First-principles data

r²SCAN+rVV10 run on AlMe2(OiPr) adsorbed on bare wurtzite ZnO(10-10), coverage 0.75 per nm², intact finished: deformation energy of the surface = 0.55 eV, deformation energy of the adsorbate = 0.92 eV, interaction energy of the deformed adsorbate and surface = -4.71 eV, nonlocal dispersion term of the adsorption energy = -0.54 eV
r²SCAN+rVV10 run on SiMe3(NHSiMe3) adsorbed on bare GaAs(110), coverage 0.74 per nm², intact finished: deformation energy of the surface = 0.45 eV, deformation energy of the adsorbate = 0.68 eV, interaction energy of the deformed adsorbate and surface = -2.00 eV, nonlocal dispersion term of the adsorption energy = -0.66 eV
r²SCAN+rVV10 run on Hf(NMe2)4 adsorbed on bare Re(0001), coverage 0.95 per nm², intact finished: deformation energy of the surface = 0.42 eV, deformation energy of the adsorbate = 1.22 eV, interaction energy of the deformed adsorbate and surface = -5.54 eV, nonlocal dispersion term of the adsorption energy = -1.56 eV
r²SCAN+rVV10 run on SiH3(NMe2) adsorbed on α-quartz SiO2(0001) with 9.7 F per nm², coverage 0.70 per nm², intact finished: deformation energy of the surface = 0.01 eV, deformation energy of the adsorbate = 0.01 eV, interaction energy of the deformed adsorbate and surface = -0.36 eV, nonlocal dispersion term of the adsorption energy = -0.23 eV
r²SCAN+rVV10 run on TaCl5/TiN(111) (Ti-terminated, clean), coverage 1.08 per nm², intact (remark: the program warned about an electronic state; may include a change of the slab's magnetic state; the slab's magnetism is unchecked; the slab's magnetism is probably much exaggerated; at best metastable, as a reacted form is lower in r2SCAN+rVV10) finished: deformation energy of the surface = 0.21 eV, deformation energy of the adsorbate = 1.90 eV, interaction energy of the deformed adsorbate and surface = -8.13 eV, nonlocal dispersion term of the adsorption energy = -0.82 eV, zero-point energy change on adsorption = 0.01 eV, highest harmonic wavenumber of the adsorbate = 334 cm-1
r²SCAN+rVV10 run on OH on the (0001) face of β-Si3N4 with surface densities of 6.0 nm⁻² Cl and 6.0 nm⁻² NH, coverage 0.67 per nm², intact (remark: at best metastable, as a reacted form is lower in r2SCAN+rVV10) finished: deformation energy of the surface = 0.12 eV, deformation energy of the adsorbate = 0.01 eV, interaction energy of the deformed adsorbate and surface = -0.51 eV, nonlocal dispersion term of the adsorption energy = -0.12 eV, zero-point energy change on adsorption = 0.08 eV, highest harmonic wavenumber of the adsorbate = 3737 cm-1
r²SCAN+rVV10 run on WF6 adsorbed on bare RuO2(110), coverage 0.85 per nm², intact (remark: partly dissociated, with a bond stretched by over 18%; the slab's magnetism is unchecked; the slab's magnetism is probably much exaggerated) finished: deformation energy of the surface = 0.67 eV, deformation energy of the adsorbate = 3.56 eV, interaction energy of the deformed adsorbate and surface = -5.73 eV, nonlocal dispersion term of the adsorption energy = -0.47 eV
r²SCAN+rVV10 run on aniline adsorbed on bare Ge(111), with adatoms and rest atoms (2×2), coverage 0.60 per nm², intact (remark: a bond of the surface opens) finished: deformation energy of the surface = 0.75 eV, deformation energy of the adsorbate = 0.06 eV, interaction energy of the deformed adsorbate and surface = -1.67 eV, nonlocal dispersion term of the adsorption energy = -0.39 eV